{"compound": "anatase-type TiO₂ with 3 B on the Ti sublattice and 1 B in interstitial positions per 16 formula units", "system": "most stable arrangement identified, P1 cell fully relaxed at 0 GPa, ideal anatase axis convention with a ≤ b", "method": "LDA", "remark": "the same calculation in PBEsol on the r2SCAN+rVV10 structure missed its lab check", "ε∞,aa": 5.77, "ε∞ along b": 5.43, "high-frequency dielectric constant along c": 5.58}
{"compound": "lutetium- and tantalum-doped TiO₂ anatase (1 Lu and 1 Ta in place of titanium in 16 formula units)", "system": "minimum-energy configuration among those sampled, fully optimized, Pm symmetry, axes as in undistorted anatase, ordered a ≤ b", "method": "PBEsol on r²SCAN+rVV10 geometries", "remark": "this method missed its lab check", "ε∞,aa": 6.50, "ε∞ along b": 6.49, "high-frequency dielectric constant along c": 5.91}
{"compound": "perovskite CaTiO₃:Pb (6 Pb_Ca per 8 f.u.)", "system": "one SQS supercell at zero stress, Pmm2 symmetry, apc ≤ bpc ≤ cpc", "method": "LDA", "remark": "the same calculation in PBEsol on the r2SCAN+rVV10 structure missed its lab check; functionals give different forms of the perovskite cell; one mode may be slightly unstable", "ε∞,aa": 7.05, "ε∞ along b": 7.11, "high-frequency dielectric constant along c": 6.50}
{"compound": "rutile-structured TiO₂ with Ti-site co-substitution of 1 In and 1 Sb per 16-f.u. supercell", "system": "lowest-energy configuration in the search, zero-stress geometry, symmetry P1, a ≤ b along the parent rutile axes", "method": "PBEsol on r²SCAN+rVV10 geometries", "remark": "this method missed its lab check; the rutile cell can't hold a distortion that may lower it", "ε∞,aa": 6.79, "ε∞ along b": 6.78, "high-frequency dielectric constant along c": 8.02}
{"compound": "Ba₅Hf₄O₁₃ in the Ruddlesden-Popper structure", "system": "stress-free I4/mmm structure, axes of the undistorted Ruddlesden-Popper cell, a ≤ b", "method": "PBEsol on r²SCAN+rVV10 geometries", "remark": "this method missed its lab check", "ε∞,aa": 4.61, "ε∞ along b": 4.61, "high-frequency dielectric constant along c": 4.63}